{"formula": "Pr-Cu-Sn compound Pr3Cu4Sn4", "sg": "Immm, No. 71", "xc": "DFT-r2SCAN", "shear modulus [GPa]": 52, "Young's modulus [GPa]": 128}
{"formula": "CsAlMo2O8 (cesium aluminum molybdenum oxide)", "sg": "P-3m1, No. 164", "xc": "DFT-HSE06", "calculated band gap [eV]": 5.43}
{"formula": "NaBa2BiTe (sodium barium bismuth telluride)", "sg": "P4/nmm, No. 129", "xc": "r²SCAN+rVV10", "density [g/cm³]": 5.35, "energy above competing phases [meV/atom]": 34, "cohesive energy [eV/atom]": 3.52}
{"formula": "Rb4NiPtAs4 (rubidium nickel platinum arsenide)", "sg": "C2/m, No. 12", "xc": "DFT-HSE06", "calculated least direct gap [eV]": 1.43, "calculated band gap with spin-orbit coupling [eV]": 1.38, "density [g/cm³]": 4.89, "energy above competing phases [meV/atom]": 2}
{"formula": "V-Fe-Ru-Al compound VFeRuAl", "sg": "P4/nmm, No. 129", "case": "(103) facet", "xc": "DFT-r2SCAN", "surface energy [J/m2]": 2.62}
{"formula": "MgPtZn", "sg": "Imma", "xc": "DFT-PBEsol", "volume [Å³/atom]": 15.9}
{"formula": "SnS2 (tin sulfide)", "sg": "Fd-3m, No. 227", "experimental value": "SnS2 (P-3m1): formation enthalpy -36.7 kcal/mol (298 K)", "xc": "r²SCAN+rVV10", "formation energy [eV/atom]": -0.52}
{"formula": "zinc-blende InP", "sg": "F-43m, No. 216", "experimental value": "band gap 1.35 eV (cubic (-43m))", "xc": "DFT-HSE06", "calculated band gap [eV]": 1.36}
{"formula": "Ir4Al3Si (iridium aluminum silicide)", "sg": "Im-3m, No. 229", "xc": "DFT-r2SCAN", "density [g/cm³]": 13.66, "energy above competing phases [meV/atom]": 141, "cohesive energy [eV/atom]": 6.31, "states at Fermi level [per eV per atom]": 0.46}
{"formula": "Mg7Ge9O24", "sg": "P2", "case": "neutral Ge vacancy, Ge-rich", "xc": "DFT-r2SCAN", "formation energy [eV]": -0.47}
{"formula": "YFe3Ge2", "sg": "P6/mmm", "xc": "DFT-r2SCAN", "magnetic moment [μB/atom]": 0.00}
{"formula": "CsSr3Nb8O16", "sg": "Pm", "xc": "DFT-r2SCAN", "formation energy [eV/atom]": -2.78}